Calculations on HfPtTe4 (space group P2/m) with r²SCAN+rVV10 yield a mean density of states in a window of roughly ±0.2 eV centred on E_F of 0.271 states/eV per atom.